DFT results

B3LYP-D4/C-PCM with no outer waters gives aqueous [MoO(C6H4O2)(OH)(H2O)] (distorted trigonal bipyramidal, doublet, ligand bound by 2 phenolic O; ligand, in any protonation state: catecholate) a highest harmonic wavenumber of 3783 cm-1.
B3LYP-D4/C-PCM with no outer waters gives the [V(C₂H₆O₇P₂)(H₂O)₄]⁺ cation in water (octahedral, triplet, ligand bound by 2 phosphoryl O, protonated at alcohol O and phosphoryl O ×2; ligand, in any protonation state: 1-hydroxyethane-1,1-diphosphonate) a highest harmonic wavenumber of 3809 cm-1.
B3LYP-D4/C-PCM with no outer waters gives [Ti(NH₃)(H₂O)₆]4+ (solvent: water) (capped trigonal prismatic shape, total spin S = 0) a highest harmonic wavenumber of 3763 cm-1.
B3LYP-D4/C-PCM with no outer waters gives the neutral complex [Hf(C₄H₃O₅)(OH)(H₂O)₃] in water (distorted capped octahedral, singlet, ligand bound by 1 alcohol O and 2 carboxyl O; ligand, in any protonation state: L-malate) a highest harmonic wavenumber of 3835 cm-1.